{"compound": "W3Pt", "space_group": "Pm-3n, cubic", "system": "on the lattice of Nb3Pt", "method": "TPSS", "density of electronic states g(E) within roughly 0.2 eV on either side of the Fermi level [states/eV per atom]": 1.041}
{"compound": "Nb3Mo3SnGe", "space_group": "R3", "method": "vdW-DF3-opt1", "density of electronic states g(E) within roughly 0.2 eV on either side of the Fermi level [states/eV per atom]": 0.412}